{"compound": "C1 Hf2 N2 Ta1", "space_group": "I4/mmm", "method": "DFT-PBEsol", "resistivity times mean free path, ρλ (along c) [10⁻¹⁶ Ω m²]": 21.86}
{"compound": "Al2 Ga1 N2 Sb1", "space_group": "I-4m2", "method": "DFT-PBEsol", "resistivity times mean free path, ρλ (along c) [10⁻¹⁶ Ω m²]": 21.81}
{"compound": "In1 Ru3 V2", "space_group": "P4/mmm", "method": "DFT-r2SCAN", "resistivity times mean free path, ρλ (along c) [10⁻¹⁶ Ω m²]": 32.52}
{"compound": "Ca1 La1 Si4", "space_group": "P-3m1", "system": "on the lattice of SrCaSi4", "method": "DFT-r2SCAN", "resistivity times mean free path, ρλ (along c) [10⁻¹⁶ Ω m²]": 39.61}
{"compound": "Pd1 Rh2 V1", "space_group": "P4/mmm", "method": "DFT-r2SCAN", "resistivity times mean free path, ρλ (along c) [10⁻¹⁶ Ω m²]": 8.816}
{"compound": "Ge2 La1 Ru2 Sr1", "space_group": "P4mm", "method": "DFT-r2SCAN", "resistivity times mean free path, ρλ (along c) [10⁻¹⁶ Ω m²]": 19.75}
{"compound": "Ge2 Ti2 Y1", "space_group": "I4/mmm", "method": "DFT-PBEsol", "resistivity times mean free path, ρλ (along c) [10⁻¹⁶ Ω m²]": 10.98, "Poisson's ratio (Hill average)": 0.289, "longitudinal speed of sound in a polycrystal [km/s]": 5.446, "transverse speed of sound in a polycrystal [km/s]": 2.968, "elastic Debye temperature [K]": 371.9}
{"compound": "Ag2 Ca1 Si2", "space_group": "I4/mmm", "method": "DFT-r2SCAN", "resistivity times mean free path, ρλ (along c) [10⁻¹⁶ Ω m²]": 11.74}
{"compound": "Au1 Sb1 Sn1", "space_group": "P4/nmm", "method": "DFT-r2SCAN", "resistivity times mean free path, ρλ (along c) [10⁻¹⁶ Ω m²]": 17.33}
{"compound": "Ga1 Hf4 Rh1", "space_group": "P4/mmm", "method": "DFT-r2SCAN", "resistivity times mean free path, ρλ (along c) [10⁻¹⁶ Ω m²]": 28.70}
{"compound": "Ba1 Ga2 Ge2 La1", "space_group": "P-3m1", "method": "DFT-r2SCAN", "resistivity times mean free path, ρλ (along c) [10⁻¹⁶ Ω m²]": 23.09}
{"compound": "Ba2LiCu", "space_group": "P4/mmm", "method": "DFT-r2SCAN", "resistivity times mean free path, ρλ (along c) [10⁻¹⁶ Ω m²]": 23.18}
{"compound": "Rh5 Ta1", "space_group": "P-62m", "method": "DFT-r2SCAN", "resistivity times mean free path, ρλ (along c) [10⁻¹⁶ Ω m²]": 5.790}
{"compound": "Au1 Cu1 Sn1", "space_group": "R-3m", "method": "DFT-PBEsol", "resistivity times mean free path, ρλ (along c) [10⁻¹⁶ Ω m²]": 13.42}
{"compound": "CuAsSe", "space_group": "P-3m1", "method": "DFT-r2SCAN", "resistivity times mean free path, ρλ (along c) [10⁻¹⁶ Ω m²]": 30.04}
{"compound": "Al3 Cu1 Pd2", "space_group": "P4/mmm", "method": "DFT-PBEsol", "resistivity times mean free path, ρλ (along c) [10⁻¹⁶ Ω m²]": 14.31}
{"compound": "Ca2ZnY", "space_group": "P4mm", "method": "DFT-PBEsol", "remark": "doubtful", "resistivity times mean free path, ρλ (along c) [10⁻¹⁶ Ω m²]": 18.66}
{"compound": "Ba1 Ga2 Ge2 Sr1", "space_group": "P4mm", "method": "DFT-r2SCAN", "resistivity times mean free path, ρλ (along c) [10⁻¹⁶ Ω m²]": 190.4}
{"compound": "Pt3 Zn1", "space_group": "I4/mmm", "system": "on the lattice of Ir3Zn", "method": "DFT-PBEsol", "resistivity times mean free path, ρλ (along c) [10⁻¹⁶ Ω m²]": 13.46}
{"compound": "As3 Ga1 Hf2", "space_group": "P-4m2", "method": "DFT-r2SCAN", "remark": "doubtful", "resistivity times mean free path, ρλ (along c) [10⁻¹⁶ Ω m²]": 55.91}
{"compound": "As1 Ba4 Sb1", "space_group": "P4/mmm", "method": "DFT-r2SCAN", "resistivity times mean free path, ρλ (along c) [10⁻¹⁶ Ω m²]": 38.05}
{"compound": "ScNi2P2", "space_group": "P-3m1", "method": "DFT-r2SCAN", "resistivity times mean free path, ρλ (along c) [10⁻¹⁶ Ω m²]": 11.70}
{"compound": "Al3 Ni1 Pt1 Rh1", "space_group": "P3m1", "system": "-1.5% biaxial strain in the (0001) plane", "method": "DFT-r2SCAN", "resistivity times mean free path, ρλ (along c) [10⁻¹⁶ Ω m²]": 8.442, "energy relative to the unstrained cell [meV/atom]": 7.239, "mean in-plane stress, positive in tension [GPa]": -5.948}
{"compound": "Ag3 Sr1 Zn2", "space_group": "P6/mmm", "method": "DFT-r2SCAN", "resistivity times mean free path, ρλ (along c) [10⁻¹⁶ Ω m²]": 9.147}
{"compound": "Ca1 Ir2 Sc1 Ta1", "space_group": "I-4m2", "method": "DFT-r2SCAN", "resistivity times mean free path, ρλ (along c) [10⁻¹⁶ Ω m²]": 17.90}
{"compound": "YScSi", "space_group": "P4/nmm", "method": "DFT-r2SCAN", "resistivity times mean free path, ρλ (along c) [10⁻¹⁶ Ω m²]": 23.94}
{"compound": "TiPS", "space_group": "P4/nmm", "method": "DFT-PBEsol", "resistivity times mean free path, ρλ (along c) [10⁻¹⁶ Ω m²]": 32.74}
{"compound": "Sr2Pt2InSi", "space_group": "P4mm", "method": "DFT-PBEsol", "resistivity times mean free path, ρλ (along c) [10⁻¹⁶ Ω m²]": 25.80}
{"compound": "S1 Y2", "space_group": "P4/nmm", "system": "on the lattice of Sc2S", "method": "DFT-PBEsol", "remark": "doubtful: two programs disagree under PBEsol", "resistivity times mean free path, ρλ (along c) [10⁻¹⁶ Ω m²]": 17.10}
{"compound": "SrCuPtGa2", "space_group": "I-4m2", "method": "DFT-r2SCAN", "resistivity times mean free path, ρλ (along c) [10⁻¹⁶ Ω m²]": 18.05}
{"compound": "Ga1 Ge2 La1 Ti1", "space_group": "I-4m2", "method": "DFT-PBEsol", "resistivity times mean free path, ρλ (along c) [10⁻¹⁶ Ω m²]": 33.00, "Poisson's ratio (Hill average)": 0.292, "longitudinal speed of sound in a polycrystal [km/s]": 4.689, "transverse speed of sound in a polycrystal [km/s]": 2.542, "elastic Debye temperature [K]": 312.9}
{"compound": "Ge1 Ni2 P1 Y1", "space_group": "I4mm", "system": "on the lattice of YRu2GeP", "method": "DFT-PBEsol", "resistivity times mean free path, ρλ (along c) [10⁻¹⁶ Ω m²]": 9.651}